## W self-diffusion along the coherent interface of W(001) with TiN(001), 1:1 surface unit cells, twist angle 0°, in-plane strain in TiN of 5.9% and 5.9%
PBEsol results
remark: the same calculation in r2SCAN missed its lab check; an idealized interface
W monovacancy formation energy: 3.16 eV
tungsten self-interstitial formation energy: 7.08 eV